DFT results

Task: estimate the N12-SX result for the (110) surface of BaSrSi (space group F-43m) (10.9 Å film).
Answer: computed Eg 0.5 eV

Task: estimate the HSE12 result for the Co₄NiIn₅ (110) surface (space group P4/mmm) (film thickness 4.4 Å).
Answer: computed Eg 0.0 eV